Simulation summary

[HSE06] wurtzite AlN in P63mc, C on N's site next to Li on Al's site, in its lowest form at each charge (remark: the pair may not be bound; not checked against measurements): thermodynamic transition level ε(-2/-3) relative to the valence band maximum at a hydrostatic volumetric strain of -1.5% = 4.097 eV, thermodynamic transition level ε(-2/-3) relative to the valence band maximum at a hydrostatic volumetric strain of +1.5% = 4.013 eV, thermodynamic transition level ε(-2/-3) relative to the valence band maximum under -2% biaxial strain in the (001) plane = 4.369 eV, thermodynamic transition level ε(-2/-3) relative to the valence band maximum under +2% biaxial strain in the (001) plane = 3.716 eV, defect level E(-2/-3) − Ev, uniaxially stressed along [100] to -1% strain = 4.118 eV, defect level E(-2/-3) − Ev, uniaxially stressed along [100] to +1% strain = 3.995 eV
[HSE06] beta-Si3N4, Pt in an interstitial position, in its lowest form at each charge (remark: not checked against measurements): thermodynamic transition level ε(0/-2) relative to the valence band maximum at a hydrostatic volumetric strain of -1.5% = 4.148 eV, thermodynamic transition level ε(0/-2) relative to the valence band maximum at a hydrostatic volumetric strain of +1.5% = 4.134 eV, thermodynamic transition level ε(0/-2) relative to the valence band maximum under -2% biaxial strain in the (001) plane = 4.085 eV, thermodynamic transition level ε(0/-2) relative to the valence band maximum under +2% biaxial strain in the (001) plane = 4.169 eV, thermodynamic transition level (0/-2) relative to the valence band maximum, uniaxial stress along [100] giving -1% strain, energetically preferred orientation = 4.124 eV, thermodynamic transition level (0/-2) relative to the valence band maximum, uniaxial stress along [100] giving +1% strain, energetically preferred orientation = 4.139 eV
[HSE06] alpha-Al2O3, complex of a vacant Al site and a F dopant on an O site, in its lowest form at each charge (remark: the supercell may bias an open shell's anisotropy; not checked against measurements): thermodynamic transition level ε(0/-1) relative to the valence band maximum at a hydrostatic volumetric strain of -1.5% = 1.549 eV, thermodynamic transition level ε(0/-1) relative to the valence band maximum at a hydrostatic volumetric strain of +1.5% = 1.554 eV, thermodynamic transition level ε(0/-1) relative to the valence band maximum under -2% biaxial strain in the (001) plane = 1.481 eV, thermodynamic transition level ε(0/-1) relative to the valence band maximum under +2% biaxial strain in the (001) plane = 1.399 eV, thermodynamic transition level (0/-1) relative to the valence band maximum, uniaxial stress along [100] giving -1% strain, energetically preferred orientation = 1.552 eV, thermodynamic transition level (0/-1) relative to the valence band maximum, uniaxial stress along [100] giving +1% strain, energetically preferred orientation = 1.538 eV
[HSE06] sinoite (Si2N2O), N-on-O antisite defect, in its lowest form at each charge (remark: the supercell may bias an open shell's anisotropy; not checked against measurements): thermodynamic transition level ε(0/-1) relative to the valence band maximum at a hydrostatic volumetric strain of -1.5% = 2.118 eV, thermodynamic transition level ε(0/-1) relative to the valence band maximum at a hydrostatic volumetric strain of +1.5% = 2.086 eV, thermodynamic transition level ε(0/-1) relative to the valence band maximum under -2% biaxial strain in the (001) plane = 2.198 eV, thermodynamic transition level ε(0/-1) relative to the valence band maximum under +2% biaxial strain in the (001) plane = 2.046 eV, defect level E(0/-1) − Ev, uniaxially stressed along [100] to -1% strain = 2.160 eV, defect level E(0/-1) − Ev, uniaxially stressed along [100] to +1% strain = 2.038 eV
[HSE06] o-HfO2 in Pca21, complex of a F dopant on an O site and a F dopant on an O site, in its lowest form at each charge (remark: the pair may not be bound; not checked against measurements): thermodynamic transition level ε(+2/0) relative to the valence band maximum at a hydrostatic volumetric strain of -1.5% = 5.218 eV, thermodynamic transition level ε(+2/0) relative to the valence band maximum at a hydrostatic volumetric strain of +1.5% = 5.206 eV, thermodynamic transition level ε(+2/0) relative to the valence band maximum under -2% biaxial strain in the (001) plane = 5.120 eV, defect level E(+2/0) − Ev, uniaxially stressed along [100] to -1% strain = 5.183 eV, defect level E(+2/0) − Ev, uniaxially stressed along [100] to +1% strain = 5.233 eV
[HSE06] cubic Y2O3 in Ia-3, F on O's site next to F on O's site, in its lowest form at each charge (remark: the supercell may bias an open shell's anisotropy; not checked against measurements): thermodynamic transition level ε(0/-1) relative to the valence band maximum at a hydrostatic volumetric strain of -1.5% = 5.315 eV, thermodynamic transition level ε(0/-1) relative to the valence band maximum at a hydrostatic volumetric strain of +1.5% = 5.182 eV, ε(0/-1) − E_VBM at -2% (001) biaxial strain, lowest-energy orientation = 5.292 eV, ε(0/-1) − E_VBM at +2% (001) biaxial strain, lowest-energy orientation = 5.121 eV, thermodynamic transition level (0/-1) relative to the valence band maximum, uniaxial stress along [110] giving -1% strain, energetically preferred orientation = 5.253 eV, thermodynamic transition level (0/-1) relative to the valence band maximum, uniaxial stress along [110] giving +1% strain, energetically preferred orientation = 5.221 eV
[HSE06] monoclinic HfZrO4 in Pc, complex of a vacant O site and a C dopant on an O site, an ordered alloy, in its lowest form at each charge (remark: its two charges lie on unlike sites or axes; not checked against measurements): thermodynamic transition level ε(0/-2) relative to the valence band maximum at a hydrostatic volumetric strain of -1.5% = 4.454 eV, thermodynamic transition level ε(0/-2) relative to the valence band maximum at a hydrostatic volumetric strain of +1.5% = 4.410 eV, thermodynamic transition level ε(0/-2) relative to the valence band maximum under -2% biaxial strain in the (001) plane = 4.579 eV, thermodynamic transition level ε(0/-2) relative to the valence band maximum under +2% biaxial strain in the (001) plane = 4.299 eV, defect level E(0/-2) − Ev, uniaxially stressed along [100] to -1% strain = 4.472 eV, defect level E(0/-2) − Ev, uniaxially stressed along [100] to +1% strain = 4.390 eV
[HSE06] 4H-SiC, complex of a vacant Si site and a F dopant on a C site, in its lowest form at each charge (remark: its two charges lie on unlike sites or axes; not checked against measurements): thermodynamic transition level ε(+1/0) relative to the valence band maximum at a hydrostatic volumetric strain of -1.5% = 1.747 eV, thermodynamic transition level ε(+1/0) relative to the valence band maximum at a hydrostatic volumetric strain of +1.5% = 1.727 eV, thermodynamic transition level ε(+1/0) relative to the valence band maximum under -2% biaxial strain in the (001) plane = 1.625 eV, thermodynamic transition level (+1/0) relative to the valence band maximum, uniaxial stress along [100] giving -1% strain, energetically preferred orientation = 1.667 eV, thermodynamic transition level (+1/0) relative to the valence band maximum, uniaxial stress along [100] giving +1% strain, energetically preferred orientation = 1.699 eV